isolated slab with 6 metal-atom layers built from bulk P21/c HfO2 in the (001) orientation, surface substitution 3 O → 2 N, coverage 1 per 26 Å² on each side by r²SCAN+rVV10 (remark: not checked against measurements; the k-mesh can miss a band edge) => electron affinity measured from the bulk EC to the mean of the two surface vacuum levels 3.54 eV
a free-standing (111) film of 5 cation layers cut from monoclinic (P21/c) Hf0.5Zr0.5O2, Hf and Zr in alternate planes, with 4 × (O replaced by NH) on each face per 49 Å² cell by one-shot HSE06 on r²SCAN+rVV10 orbitals and geometries (remark: not checked against measurements; sensitive to the arrangement of H; the k-mesh can miss a band edge) => bulk-referenced EA on the higher-vacuum-level side of the slab 0.95 eV, Eea relative to the bulk conduction-band edge (face with the lower vacuum energy) 0.92 eV
a free-standing (011) film of 7 cation layers cut from antipolar orthorhombic (Pbca) ZrO2, indexed on a 10.1 × 5.3 × 5.1 Å cell, bare by r²SCAN+rVV10 (remark: not checked against measurements; the k-mesh can miss a band edge) => electron affinity measured from the bulk EC to the mean of the two surface vacuum levels 2.56 eV